Crystal, System, Method, Remark, Result
atomic Al adsorbed on Al-terminated RuAl(100) precovered with 14.9 Al per nm², 1.61 nm² surface supercell, rev-vdW-DF2, this method missed its lab check on clean surfaces; the layer is metastable, formation energy relative to Al(s) -0.02 eV
"CH₃C(CH₃)NC(CH₂)NCH(CH₂)CH₂–NiSi(010) adsorption system (nickel/silicon surface termination, Miller indices in the b < a < c setting)", -, optB88-vdW//rev-vdW-DF2, the same calculation in rev-vdW-DF2 missed its lab check, E_f [CH₄(g)/NH₃(g)/H₂(g) reference] 6.10 eV
H_i near SiO₂ on polar-face 4H-SiC (model 3), "2.0 Å into the amorphous SiO2 from interface 2, the C face, (000-1), of 4H-SiC against SiO2, bonded to 1 C at charge +1, bonded to 1 C at charge -1, Fermi level at the VBM of 4H-SiC, against H2 molecules", HSE06, one site in one model; its depth differs with its charge; not checked against measurements, "ΔEf, charge state +1 -0.62 eV"
CH₃CHI adsorbed on CH₂CHCH₂-precovered Rh(111) with 3.0 CH₂CHCH₂ per nm², 1.01 nm² surface supercell, r2SCAN+rVV10//rev-vdW-DF2, "the same calculation in rev-vdW-DF2 missed its lab check on clean surfaces; the layer rearranges into a higher form than its reference, and a lower one may exist; an adsorbed state may be short-lived; the slab's lower magnetic state isn't used", E_f [CH₄(g)/HI(g)/H₂(g) reference] 0.91 eV
CHNH₂ on the Si-terminated (110) surface of Mo₅Si₃, -, r2SCAN+rVV10//rev-vdW-DF2, the same calculation in rev-vdW-DF2 missed its lab check, E_f [CH₄(g)/NH₃(g)/H₂(g) reference] 0.84 eV
F on O's site in amorphous Ga-Zn oxide (Ga:Zn = 1:2), "at an O site originally bonded to Ga at 1.89 Å, Ga at 1.95 Å, Zn at 2.09 Å, Zn at 2.15 Å, Fermi level at the conduction band minimum, against ½F2 and ½O2", r2SCAN, a learned potential made the glass; not checked against measurements; one site in one model; may include the glass's own relaxation, ΔEf (charge +1) -0.69 eV; ΔEf (charge -1) 0.12 eV
Cu(P(CH3)3)Cp adsorbed on Al-terminated θ-CuAl2(001) precovered with 3.3 (Cp) per nm², 1.83 nm² surface supercell, optB88-vdW//rev-vdW-DF2, the same calculation in rev-vdW-DF2 missed its lab check on clean surfaces; the search may have missed a lower arrangement of the layer, formation energy (against Cu(P(CH3)3)Cp(g)) -0.99 eV
vacancy on the Si site near the interface of HfO₂/SiO₂ on Si₀.₇₅Ge₀.₂₅(001) pseudomorphic to Si, "1.6 Å into the Si0.75Ge0.25 from interface 4, the lower (001) face of Si0.75Ge0.25 against SiO2, at a site bonded to 4 Si, Fermi level at the VBM of Si0.75Ge0.25, against Si", HSE06, one site in one model; includes a wider rearrangement of the stack; not checked against measurements, "ΔEf, charge state -1 2.95 eV; ΔEf, charge state -2 3.88 eV"
interstitial H in amorphous In-Mg-Zn oxide (In:Mg:Zn = 3:1:2), "mean over sites, Fermi level at the conduction band minimum, against ½H2", HSE06, "a learned potential made the glass; not checked against measurements; some of its traps are shallow in r2SCAN, and may ionise in a larger cell", ΔEf (charge -1) 0.59 eV
interstitial O near the interfaces of the HfO₂/SiO₂ stack on Si(001), "2.0 Å into the amorphous SiO2 from interface 2, the first interface of SiO2 with HfO2, bonded to 2 Hf + 1 Si at charge -2, Fermi level at the VBM of Si, against O2 molecules", HISS, one site in one model; the defect moves or rebonds away from this site; not checked against measurements, "ΔEf, charge state -2 -1.60 eV"
interstitial Cl in non-crystalline Ga-Zn oxide of metal ratio Ga:Zn = 2:1, "where at net charge -1 it sits as a chloride ion forming 2.28 Å, 2.71 Å and 2.82 Å Cl–Zn bonds, electron chemical potential at the CBM, referred to (1/2)Cl₂", DD-PBE0, a learned potential made the glass; not checked against measurements; one site in one model, ΔEf (charge -1) -2.00 eV
dmap adsorbed on Al/Ni-terminated NiAl(110) precovered with 5.3 Al(CH3) per nm², "0.94 nm² cell, dmap: 1-dimethylamino-2-propoxide", optB88-vdW//rev-vdW-DF2, the same calculation in rev-vdW-DF2 missed its lab check on clean surfaces; an adsorbed state may be short-lived, "E_f (vs. CH₄(g), H₂O(g), NH₃(g), H₂(g)) 3.70 eV; adsorption energy penalty vs. the clean surface (positive = weaker binding) 0.96 eV"
CH3O adsorbed on Ru(10-15) precovered with 8.9 O per nm², 1.35 nm² cell, rev-vdW-DF2, "this method missed its lab check on clean surfaces; the layer rearranges into a higher form than its reference, and a lower one may exist; the search may have missed a lower arrangement of the layer", E_f [CH₄(g)/H₂O(g)/H₂(g) reference] 0.55 eV; adsorption energy penalty vs. the clean surface (positive = weaker binding) 0.58 eV
ZrCl adsorbed on Al-terminated D023-ZrAl₃(110), -, RPBE//rev-vdW-DF2, the same calculation in rev-vdW-DF2 missed its lab check, "formation energy (reference species: Zr(s), HCl(g), H₂(g)) -2.04 eV"
Si on Al's site near the interface of amorphous Al2O3 on amorphous InGaZn4O7, "2.0 Å into the amorphous Al2O3 from interface 1, at a site bonded to 4 O, Fermi level at the VBM of amorphous InGaZn4O7, against Si and fcc Al", r2SCAN, one site in one model; not converged with the cell's size; not checked against measurements, "ΔEf, charge state +1 -0.72 eV"
an O vacancy near the interface of SiO2 on Si0.75Ge0.25(110) strained to Si, "2.4 Å into the amorphous SiO2 from interface 1, at a site bonded to 2 Si, Fermi level at the VBM of Si0.75Ge0.25, against O2 molecules", r2SCAN, one site in one model; not checked against measurements, "ΔEf, charge state +1 8.46 eV; ΔEf, charge state 0 5.65 eV"
interstitial O near the interface of amorphous HfO2 on amorphous Al2O3, "5.1 Å into the amorphous Al2O3 from interface 2, bonded to 2 O at charge +2, bonded to 3 Al at charge -2, Fermi level at the VBM of amorphous HfO2, against O2 molecules", r2SCAN, one site in one model; its depth differs with its charge; not checked against measurements, "ΔEf, charge state +2 1.03 eV; ΔEf, charge state +1 1.20 eV"
interstitial hydrogen near the GeO₂/Ge(110) heterointerface, "5.6 Å into the amorphous GeO2 from interface 2, bonded to 1 O at charge +1, bonded to 1 O at charge -1, Fermi level at the VBM of Ge, against H2 molecules", HISS, "one site in one model; its rebonding leaves an atom further out short of a bond; the H stays a proton, with its electrons on the stack's own atoms; not checked against measurements", "ΔEf, charge state 0 0.91 eV; ΔEf, charge state -1 1.51 eV"
atomic H adsorbed on Si-terminated CoSi2(111) precovered with 3.4 acac per nm², "1.49 nm² cell, acac: acetylacetonate", RPBE//rev-vdW-DF2, the same calculation in rev-vdW-DF2 missed its lab check on clean surfaces; the surface itself rearranges; the layer rearranges into a lower form than its reference, "ΔE_form, H₂(g) reference -0.08 eV"
cyclo[CH(SiCl₂)CHCHCHCH]* on Mo/Si-terminated MoSi₂ (110) (tetragonal phase), -, RPBE//rev-vdW-DF2, the same calculation in rev-vdW-DF2 missed its lab check, "E_f (vs. HCl(g), SiH₄(g), CH₄(g), H₂(g)) 4.41 eV"
O on S's site near the interface of amorphous HfO2 on monolayer MoS2, "2.1 Å into the monolayer MoS2 from interface 1, at a site bonded to 3 Mo, Fermi level at the VBM of monolayer MoS2, against O2 molecules and orthorhombic S8", HISS, one site in one model; not checked against measurements, "ΔEf, charge state 0 -0.91 eV"
SiHF2 adsorbed on Si/Ti-terminated Ti5Si3(0001), -, optB88-vdW//rev-vdW-DF2, the same calculation in rev-vdW-DF2 missed its lab check; the program warned about an electronic state, E_f [HF(g)/SiH₄(g)/H₂(g) reference] -4.38 eV
SiHCl2 adsorbed on Ru/Si-terminated CsCl-type RuSi(110) precovered with 14.4 Si per nm², 0.97 nm² cell, optB88-vdW//rev-vdW-DF2, the same calculation in rev-vdW-DF2 missed its lab check on clean surfaces, E_f [HCl(g)/SiH₄(g)/H₂(g) reference] -2.40 eV; adsorption energy penalty vs. the clean surface (positive = weaker binding) 0.66 eV